Compound & Case & Functional & Remark & Thermodynamic charge-state transition energy (+2/0) measured from the valence band top of 4H-SiC [eV] \\
\hline
carbon at an interstitial site near the interface of nitrided SiO$_{2}$ with the polar basal faces of 4H-SiC & 1.8 Å into the amorphous SiO2 from interface 1, the Si face, (0001), of 4H-SiC against nitrided SiO2, bonded to 1 C + 1 H at charge +2, bonded to 1 C + 2 Si at charge -2 & TASK & one site in one model; its rebonding leaves an atom further out short of a bond; the defect moves or rebonds away from this site; not converged with the cell's size; the same calculation in HSE06 missed its lab check & 0.31 \\